Ge impurity at the bcc-Mo Σ13(431)[-111] STGB, replacing Mo at the most compressed boundary site, coverage of one solute atom per 1.01 nm² by r²SCAN (remark: this method missed its lab check) → dopant or impurity segregation energy, bulk Mo substitutional site as zero (negative if trapped) -0.73 eV
Cl at the Mo(001)/TiN(001) coincidence interface, solute replacing the most open Mo atom, one per 0.79 nm², 8:9 surface-cell coincidence, 45° rotation, strain on TiN -0.7% and -0.7% by r²SCAN (remark: not checked against measurements; an idealized interface, with no sites tried inside the TiN) → dopant or impurity segregation energy, bulk Mo substitutional site as zero (negative if trapped) -2.32 eV